Calculated properties

pyridine adsorbed on Si(111), with one OH on each top Si atom, intact molecule, surface coverage 0.87 nm^-2 | r²SCAN+rVV10 (remark: not checked against measurements; an idealized termination) | adsorption energy (negative if bound) -0.68 eV
ordered Hf0.5Zr0.5O2 (Pc, monoclinic), complex formed by a substitutional tungsten impurity at the hafnium site and a substitutional yttrium impurity at the hafnium site (W_Hf–Y_Hf), polar orthorhombic phase, Hf and Zr in alternate (001) planes, charge 0, spin 1/2, about C1 symmetry, nucleus: Zr with 7 O at 2.03 to 2.27 Å, 3.49 Å from the atom with the most spin | DD-PBE0 on HSE06 geometries (remark: hardly checked against measurements for such a metal; the isotropic part is numerically unsure by about 3 MHz; the isotropic part lacks core polarization) | isotropic ⁹¹Zr hyperfine coupling a -8.03 MHz
wolfram (Im-3m, cubic), osmium on a lattice site (Os_W) | DFT-r2SCAN | Bader charge of Os -1.16 e | magnetic moment of Os 0 μB | relaxation volume -1.7 Å³ | shortest Os-W distance 2.75 Å
As-doped wurtzite AlN (2.08% anion substitution), stress-free conditions, Al48N47As computational cell, 48 formula units reversing polarization by the lowest-barrier unconstrained path located | HSE06 on r²SCAN+rVV10 geometries (remark: not checked against measurements) | switching barrier 85.8 meV per formula unit
In on Si's site near the interface of amorphous SiO2 on amorphous InGaZnO4, 0.3 Å into the amorphous SiO2 from interface 2, at a site bonded to 4 O | TASK (remark: one site in one model; shallow levels aren't counted) | stable charge across the gap of amorphous InGaZnO4 -1 e
(CH3)3CNH2* dissociating to CH3C(CH2)(CH3)NH2* + H* on Ir(111) at 2.5 Me-amd/nm², 1.61 nm² cell, Me-amd: N,N'-dimethylacetamidinate | harmonic transition-state theory on optB88-vdW//rev-vdW-DF2 (remark: the same calculation in rev-vdW-DF2 missed its lab check on clean surfaces' barriers; any barrier to entering the layer is left out; may be too fast, as any rise to the separated fragments isn't counted) | log10 of the reaction probability per collision from the gas (300 °C, if the layer doesn't block it) -3.3
crystalline SiO2 in the α-cristobalite form, (101) face, with 4.9 F atoms/nm², ligand transfer F* + HCOOH → HCOO* + HF, which hands HCOO to a top Si atom (originally bonded to 3 O and 1 F), 1.63 nm² slab cell | ωB97M-V//r²SCAN+rVV10 with a CCSD(T) cluster correction (remark: not checked against measurements) | adsorption energy before reaction (negative if bound) -0.42 eV | reaction energy (from the separated reactants to the separated products) 0.50 eV | reaction energy (from the separated reactants to the adsorbed products, before desorption) 0.09 eV | desorption energy of the gaseous product 0.41 eV
amorphous indium-zinc oxide (1:2 In:Zn), Zn atom (bonded to 4 O at 1.89 to 2.05 Å), defect-free, melt-quenched sample 5 | r²SCAN with semicore states (remark: such values missed their lab check; a learned potential made the glass) | quadrupole coupling C_Q of ⁶⁷Zn -22.4 MHz
reaction Zr(MeCp)2(CH3)* → Zr(MeCp)(CH3)* + (MeCp)* on Si-terminated ZrSi2(021) (axes c < a < b) | harmonic transition-state theory on rev-vdW-DF2 (remark: this method missed its lab check on barriers; DFT didn't follow the whole path; further bonds break past the saddle) | log10 of the forward rate constant in s⁻¹ (200 °C) 4.4 | log10 of the forward rate constant in s⁻¹ (300 °C) 6.1 | log10 of the forward rate constant in s⁻¹ (400 °C) 7.3 | log10 of the backward rate constant in s⁻¹ (300 °C, per site at unit coverages) 1.8
reaction SiH3N(CH3)2* → N(CH3)2* + SiH3* on Si-terminated MnP-type RhSi(011) (axes b < a < c) precovered with 3.8 CH2CHCH2 per nm², slab cell with a surface area of 1.58 nm² | optB88-vdW//rev-vdW-DF2 (remark: the same calculation in rev-vdW-DF2 missed its lab check on clean surfaces' barriers; the layer has a lower arrangement that the search missed; the layer rearranges into a higher form than its reference, and a lower one may exist; any barrier to entering the layer is left out; only an estimate, as no saddle converged) | energy of the transition state relative to the gas-phase reactant -0.58 eV
bare ruthenium (0001) substrate, band of the umbrella of CH3 bonded to Si (one mode per cell) at the reacting site after the step SiHMe3 → SiMe3* + H*, 1.0 nm² per periodic cell | rev-vdW-DF2 (remark: such values missed their lab check in r2SCAN+rVV10; the product may have lower forms) | harmonic wavenumber 1211 cm-1
perovskite SrZrO3 with 1 Sr vacancy and 1 O vacancy in 8 formula units, lowest arrangement found, stress-free, space group Pm | r²SCAN+rVV10 (remark: not checked against measurements) | share of O in the valence band edge 0.96 | share of Zr in the conduction band edge 0.56 | share of O in the conduction band edge 0.30 | share of Sr in the conduction band edge 0.13
amorphous In-Ga-Zn oxide (In:Ga:Zn = 2:1:2), Zn atom (bonded to 4 O; 3.53 Å from the defect) at an O vacancy holding one H (charge -1; as H on metal; the missing O was bonded to 1 In, 1 Ga and 1 Zn; nearest metals Ga at 1.5 Å, Zn at 1.9 Å, In at 2.0 Å, Zn at 3.4 Å and Zn at 3.7 Å) | LAK on r²SCAN geometries (remark: such values missed their lab check; a learned potential made the glass; it may ionize in a larger cell; metals trap two of the electrons, and in HSE06 such forms are almost never as stable as charge +1) | quadrupole coupling C_Q of ⁶⁷Zn 21.4 MHz
Ru2Al3 intermetallic (I4/mmm, tetragonal), palladium diffusing by the vacancy mechanism, Ru sublattice, paired with V_Ru, rich limits at the elemental references or the onset of spontaneous vacancy formation, other compounds not considered | DFT-r2SCAN (remark: this method missed its lab check; an upper bound; diffusion in real samples may be far faster) | activation energy of diffusion with equilibrium vacancies (Ru-rich) 5.81 eV | activation energy of diffusion with equilibrium vacancies (Al-rich) 3.90 eV
gas-phase dissociation TeCl(NEt2)⁺ → Te(NEt2)⁺ + Cl | ωB97M-V//ωB97X-D3(BJ) (remark: not checked against measurements; a ground state's spin is unsure; spin-contaminated; the ion is at best metastable) | dissociation energy at 0 K 2.40 eV
zinc-blende gallium monoarsenide (F-43m, cubic), complex formed by a substitutional tin impurity at the gallium site and a gallium monovacancy (Sn_Ga–V_Ga), charge 0, spin 1, about Cs symmetry, nucleus: As with 3 Ga at 2.44 to 2.46 Å, with the most spin | r²SCAN on HSE06 geometries (remark: probably depends on the cell's size; the isotropic part lacks core polarization; in a test radical the isotropic part was over 25% off the all-electron value) | isotropic ⁷⁵As hyperfine coupling a 158 MHz | axial ⁷⁵As hyperfine coupling b (A∥ = a + 2b) 55.8 MHz
indium gallium zinc oxide (P2/m, monoclinic), complex formed by a substitutional lithium impurity at the zinc site and a substitutional nitrogen impurity at the oxygen site (Li_Zn–N_O), ordered cations, at the O site with nearest neighbours 2 Ga + 2 Zn (d_avg = 2.03 Å), spin moment 1 μB in the +1 charge state and 0 μB in the 0 charge state | DFT-r2SCAN (remark: one charge is never the lowest (negative U); the spin is unsure; such barriers missed their lab check, and real ones can be far lower) | classical capture barrier from the configuration-coordinate curves (electron capture at charge +1) 0.00 eV
amorphous indium-zinc oxide (5:1 In:Zn), O atom (bonded to 4 In; 2.95 Å from the defect) at an O vacancy holding one H (charge +1; as H on metal; the missing O was bonded to 3 In; nearest metals In at 2.0 Å, In at 2.3 Å, In at 2.3 Å, Zn at 3.0 Å and In at 3.4 Å) | DFT-r2SCAN (remark: not checked against measurements; a learned potential made the glass; without the cell's charged background, about 0.2 eV higher per unit of positive charge; with the core hole its sign may differ) | initial-state O 1s binding-energy shift (relative to its element's mean in the defect-free film) 0.68 eV | initial-state O 1s binding-energy shift (relative to the same atom without the defect) 0.20 eV
monoclinic hafnium(IV) oxide, complex formed by a substitutional tungsten impurity at the hafnium site and a hafnium monovacancy (W_Hf–V_Hf), charge -1, spin 1/2, about C1 symmetry, nucleus: Hf with 7 O at 2.04 to 2.26 Å, 4.28 Å from the atom with the most spin | DFT-HSE06 (remark: this charge is never the stable one) | net spin on the atom (in its Voronoi cell) 0.001 electrons
Sr4Zr3O10 member of the Ruddlesden-Popper homologous series, (001) layer biaxially strained by +2%, P21/c space group | HSE06 on r²SCAN+rVV10 geometries (remark: not checked against measurements; the Ruddlesden-Popper cell can't hold tilts that may lower it) | calculated band gap 5.13 eV
Nb2N (P-31m), Cd migration by the vacancy mechanism, on Nb's site, paired with a vacancy of Nb | optB86b-vdW on r²SCAN geometries (remark: the same calculation in r2SCAN missed its lab check) | activation energy of diffusion at a fixed vacancy concentration 2.97 eV
(100)-oriented TaC with a clean surface, etch step HF(g) → F (on 1 Ta) + H (on 1 C) (HF breaking its H-F bond), 1.29 nm² slab cell | rev-vdW-DF2//r²SCAN+rVV10 (remark: not checked against measurements) | adsorption energy before reaction (negative if bound) -0.43 eV | reaction energy (from the separated reactants to the product) -1.19 eV
MoBr4* → MoBr3* + Br* on Mo(110) precovered with 10.7 H/nm², slab cell with a surface area of 1.12 nm² | RPBE//rev-vdW-DF2 (remark: any barrier to entering the layer is left out) | energy of the transition state relative to the gas-phase reactant -2.16 eV
amorphous indium-gallium oxide (3:1 In:Ga), In atom (bonded to 6 O at 2.09 to 2.22 Å), defect-free, melt-quenched sample 7 | LAK on r²SCAN geometries (remark: such values missed their lab check, which had only other elements; a learned potential made the glass) | quadrupole coupling C_Q of ¹¹⁵In 159 MHz
HF-mediated Si–Ge bond scission in the SiGe model cluster Si(GeH3)(OH)2-GeH3 in water, 4 additional explicit water molecules, 1 M etchant, associative mechanism | ωB97M-V/C-PCM//B3LYP-D4 (remark: this method missed its lab check; the change with temperature is unreliable; ωB97M-V's barriers for Ge and SiGe are far above those from measured etch rates) | log10 of the Eyring rate per bond in s⁻¹ (80 °C, 1 mol/L of etchant) 1.8
titanium(IV) carbide (Fm-3m, cubic), beryllium diffusing by the vacancy mechanism, Ti sublattice, paired with V_Ti, rich limits at the elemental references or the onset of spontaneous vacancy formation, other compounds not considered | optB86b-vdW on r²SCAN geometries (remark: the same calculation in r2SCAN missed its lab check; a lower path may be missing; may be too low, as another hop didn't converge; diffusion in real samples may be far faster) | activation energy of diffusion with equilibrium vacancies (Ti-rich) 8.52 eV | activation energy of diffusion with equilibrium vacancies (C-rich) 7.66 eV
amorphous phase of In-Ga-Zn-O with 1:4:1 cation stoichiometry, O atom (bonded to 2 In and 2 Ga; 3.71 Å from the defect) at interstitial H (charge -1; as a hydroxyl; nearest metals Ga at 2.5 Å, Ga at 2.6 Å, In at 2.8 Å, Ga at 2.8 Å and Ga at 3.6 Å) | DFT-r2SCAN (remark: not checked against measurements; a learned potential made the glass; metals trap two of the electrons, and in HSE06 such forms are almost never as stable as charge +1; without the cell's charged background, about 0.2 eV higher per unit of positive charge; with the core hole its sign may differ) | initial-state O 1s binding-energy shift (relative to its element's mean in the defect-free film) 0.39 eV | initial-state O 1s binding-energy shift (relative to the same atom without the defect) 0.01 eV
diffusion of the Si self-interstitial along the coincidence interface of tetragonal MoSi2(110) with β-Si3N4(0001), commensurate 3:1 interface supercell, rotated 29.9°, Si3N4 strained 3.1%/2.8% | RPBE (remark: the same calculation in r2SCAN missed its lab check; an idealized interface) | segregation energy from the same defect in bulk MoSi2 (negative if bound) -5.20 eV
the reaction Al(C2H5)Cl2* → AlCl2* + C2H5* on Al/Cu-terminated η2-CuAl(001) (axes b < c < a) | harmonic transition-state theory on optB88-vdW//rev-vdW-DF2 (remark: the same calculation in rev-vdW-DF2 missed its lab check on barriers) | log10 of the forward rate constant in s⁻¹ (200 °C) 6.0 | log10 of the forward rate constant in s⁻¹ (300 °C) 7.1 | log10 of the forward rate constant in s⁻¹ (400 °C) 7.9 | log10 of the backward rate constant in s⁻¹ (300 °C, per site at unit coverages) 9.0 | log10 of the reaction probability per collision from the gas (300 °C) 0.0
gas-phase reaction between MoCl4 and SiCl3 yielding MoCl3 and SiCl4 by abstraction | PW6B95-D3(BJ)//ωB97X-D3(BJ) (remark: the same calculation in ωB97M-V missed its lab check on transition metals' reaction enthalpies) | reaction enthalpy at 298 K -111.0 kJ/mol
A-lanthanum sesquioxide, substitutional manganese impurity at the lanthanum site (Mn_La), charge +2, spin 1, about C3v symmetry, nucleus: O with 1 Mn at 1.68 Å and 3 La at 2.72 to 2.85 Å, 1.68 Å from the atom with the most spin, mean of 3 alike | PBEsol on HSE06 geometries | isotropic ¹⁷O hyperfine coupling a -1.56 MHz | axial ¹⁷O hyperfine coupling b (A∥ = a + 2b) -8.79 MHz | quadrupole coupling eQVzz/h of ¹⁷O -3.38 MHz | net spin on the atom (in its Voronoi cell) 0.084 electrons
Y adatom on Au(100) | transition-state theory on PBEsol with r²SCAN+rVV10's prefactor (remark: the same calculation in r2SCAN+rVV10 missed its lab check on barriers; the adatom is metastable, as it's lower once it enters or rearranges the surface; the prefactor is assumed, and may be tenfold off) | rate per path of exchange with a surface atom (25 °C) 4.5e+09 s⁻¹ | rate per path of exchange with a surface atom (100 °C) 1.6e+10 s⁻¹ | rate per path of exchange with a surface atom (250 °C) 6.9e+10 s⁻¹